Calculations on substitutional In on the Zn site in ordered Mg₀.₃₇₅Cd₀.₃₇₅Zn₀.₂₅O (space group C2/m) (1 in 4) with LDA yield a calculated max. energy gap near EF of 0.795 eV and a calculated E_LUMO − E_HOMO of 0.000 eV.
With PBEsol, we obtain for S substituting for I in a sheet of CaTlTeI (1 in 9) a calculated max. energy gap near EF of 2.237 eV and a calculated E_LUMO − E_HOMO of 0.096 eV.